First-principles data

Crystal & Case & Functional & Remark & Result \\
\hline
Hf0.5Zr0.5O2 in the tetragonal P42/nmc structure with La replacing 12.5% of the cations, charge-balanced by vacancies on 3.12% of the O sites & coherent with the (111) plane of the polar phase at -2% biaxial strain, in its own most stable orientation, one SQS supercell (Hf14Zr14La4O62) & DFT-PBEsol & not checked against measurements; the tetragonal cell is distorted, and is tetragonal only on average & shortest edge of the pseudocubic cell 5.138 Å; middle edge of the pseudocubic cell 5.149 Å; longest edge of the pseudocubic cell 5.156 Å \\
Al vacancy on Al/V-terminated D022 Al3V(112) & ideal bulk termination & DFT-PBEsol & not checked against measurements; its lowest form is V vacancy plus V on Al's site; uses lower magnetic states in which it wasn't relaxed; this ideal face wouldn't be stable in equilibrium & effective formation energy (against the bulk, stoichiometric crystal at 300 °C) 1.21 eV \\
SiO2/4H-SiC stack with (0001) and (000-1) interfaces & Si atom (bonded to 4 C at 1.89 Å; 3.6 Å from the defect's centre; 5.7 Å into the 4H-SiC from the interface at the Si face (0001) of 4H-SiC) at interstitial H (charge -1; 2.5 Å into the 4H-SiC from the interface at the Si face (0001) of 4H-SiC) in a stack & PBEsol ΔSCF on HSE06 geometries & atoms' shifts narrowly missed their lab check; one small model of the interface; the frozen core made Si's shifts 12% too large in test molecules & core-level Si 2p binding-energy shift (relative to the mean line inside the 4H-SiC without the defect) -0.33 eV; initial-state part of the Si 2p shift (relative to the mean line inside the 4H-SiC without the defect) -0.33 eV; final-state (screening) part of the Si 2p shift (relative to the mean line inside the 4H-SiC without the defect) 0.00 eV \\
gaseous ZnMe(NHtBu) & name: (tert-butylamido)(methyl)zinc & ωB97M-V//ωB97X-D3(BJ) & not checked against measurements; the ion is at best metastable & adiabatic electron affinity -0.39 eV; anion vertical detachment energy 0.27 eV \\
CCHCHCCHC adsorbed on Rh(111) with a precoverage of 4.0 CO nm⁻² & supercell area of 1.01 nm² & r2SCAN+rVV10//rev-vdW-DF2 & the same calculation in rev-vdW-DF2 missed its lab check on clean surfaces; the slab's lower magnetic state isn't used & formation energy (against CH4(g) and H2(g)) 6.80 eV; change in adsorption energy from the clean surface (positive if weaker) 0.09 eV \\
amorphous In-Ga-Zn oxide (In:Ga:Zn = 1:1:2) & Ga atom (bonded to 4 O; 3.39 Å from the defect) at an O vacancy (charge 0; the missing O was bonded to 1 In and 2 Ga; nearest metals Ga at 1.5 Å, Ga at 1.6 Å, In at 2.3 Å, Zn at 3.1 Å and Ga at 3.4 Å) & DFT-r2SCAN & not checked against measurements; a learned potential made the glass; with the core hole its sign may differ & initial-state Ga 1s binding-energy shift (relative to its element's mean in the defect-free film) -0.08 eV; initial-state Ga 1s binding-energy shift (relative to the same atom without the defect) -0.02 eV \\
aqueous cleavage of the Si-N bond of Si(NH2)2F-NHSiH3 (a cluster model of silicon nitride) by acetic acid & 1 M etchant, 3 more waters treated explicitly, associative channel & ωB97M-V/C-PCM//B3LYP-D4 & this method missed its lab check; probably overstates the barrier, as another protonated group would leave first; ωB97M-V's Si-N barriers are far below those from measured etch rates & Gibbs energy barrier at 25 °C (largest rise from the reactants or any minimum reached first) 44.4 kJ/mol; log10 of the Eyring rate per bond in s⁻¹ (25 °C, 1 mol/L of etchant) 5.0 \\
electron-induced dipolar dissociation of gaseous SeOBr2 into O⁻ and SeBr2⁺ & - & B2GP-PLYP-D3(BJ)//ωB97X-D3(BJ) & not checked against measurements & thermochemical threshold energy at 0 K 11.04 eV \\
coincidence interface of Pnma NiSi(010) with two sheets of graphene & 4 surface cells on 21 of graphene, rotated 12.6°, with graphene strained by 2.4% and 1% & DFT-r2SCAN & not checked against measurements; an idealized interface; a lower structure may exist & work of cleaving inside the NiSi, leaving its interfacial layer attached 2.81 J/m² \\
amorphous Al2O3 with 7.2 OH/nm² & reaction O-[C5H15N2Si]* + MoO2Cl2 → O-MoOCl2(O[C5H15N2Si])* at a full inhibitor layer of tris(dimethylamino)(methyl)silane (bound by SiMe(NMe2)3 + H* → SiC5H15N2* + C2H7N; 1.8 per nm²), 1.11 nm² surface unit cell, gas-phase pressure of 10 Pa & transition-state theory on rev-vdW-DF2//r2SCAN+rVV10 & not checked against measurements; one patch of a glass that a learned potential made; other bonds change too; the product can fall back, so it assumes a further step that takes 1 s; the slab has a lower form; with estimated vibrations & log10 of the net rate per site in s⁻¹, ignoring competing reactions (250 °C) -9.0; log10 of the net rate per site in s⁻¹, ignoring competing reactions (400 °C) -10.1; log10 of the net rate per site in s⁻¹, ignoring competing reactions (550 °C) -10.8 \\
SiCl3 adsorption on Ni-terminated δ-Ni2Si(100), axes ordered b < a < c & - & optB88-vdW//rev-vdW-DF2 & the same calculation in rev-vdW-DF2 missed its lab check & formation energy (against HCl(g), SiH4(g) and H2(g)) -4.04 eV \\
gas-phase reaction TaCl4(NEtMe) → TaHCl4 + MeN=CHMe & - & ωB97M-V//PBE0-D3(BJ) in PySCF & not checked against measurements & reaction enthalpy at 298 K 191.1 kJ/mol \\